Calculated properties

crystal; system; theory; remark; ¹⁷O C_Q [MHz]; electric field gradient asymmetry parameter
low-density non-crystalline InGaZnO4 (mass density 4.75 g/cm³); "O atom (bonded to 2 In and 1 Zn; 3.97 Å from the defect) at an O vacancy (charge 0; the missing O was bonded to 1 In, 1 Ga and 2 Zn; nearest metals Zn at 2.1 Å, Ga at 2.2 Å, In at 2.3 Å, Zn at 2.4 Å and Zn at 3.0 Å)"; r2SCAN meta-GGA; "such values missed their lab check; a learned potential made the glass"; -5.41; 0.83